Simulation summary

* YAg4Al8 (No. 12): r²SCAN a 10.60 angstrom, lattice constant b 9.089 angstrom, lattice parameter c 5.454 angstrom
* SrVCoP2 (No. 119), Mn_Co center, 1 of 5 replaced: r²SCAN a 3.856 angstrom, lattice parameter c 12.17 angstrom, mean dopant-site bond length (CN = 4) 2.373 angstrom, per-atom volume change ΔV/V0 1.283 %
* Pt2GeSi (Pmc21): r²SCAN a 3.649 angstrom, lattice constant b 12.10 angstrom, lattice parameter c 5.708 angstrom
* Hf4ZrSe10 (No. 12): r²SCAN+D3(BJ) a 6.498 angstrom, lattice constant b 18.76 angstrom, lattice parameter c 6.194 angstrom, calculated density 7.015 g/cm3, mean NN distance 2.663 angstrom, ∠(a, c) of the conventional cell 90.01 °